First-principles data

compound	system	method	remark	result
atomic Cl adsorbed on amorphous SiO2 with 2.1 OSiMe3 and 2.1 OH per nm²	coverage of 0.69 × 10¹⁴ cm⁻²	r2SCAN+rVV10	distant slab atoms move, so it may depend on the cell's size; one small patch, and a learned potential made the glass; the surface is metastable, as it has a lower form; at best metastable, as a reacted form is lower in r2SCAN+rVV10	deformation energy of the substrate 0.26 eV; adsorbate-surface interaction energy E_int at the adsorbed geometry -0.84 eV; nonlocal dispersion contribution to the adsorption energy -0.12 eV; adsorption-induced change in zero-point energy 0.02 eV; highest harmonic ν̃ of the adsorbate 134 cm-1
SiH3 adsorbed on bare α-Al2O3(0001)	coverage 0.73 per nm², intact	r2SCAN+rVV10	at best metastable, as a reacted form is lower in r2SCAN+rVV10	deformation energy of the substrate 2.85 eV; adsorbate contribution to the deformation energy 0.02 eV; adsorbate-surface interaction energy E_int at the adsorbed geometry -3.89 eV; nonlocal dispersion contribution to the adsorption energy -0.22 eV; adsorption-induced change in zero-point energy 0.16 eV; highest harmonic ν̃ of the adsorbate 2301 cm-1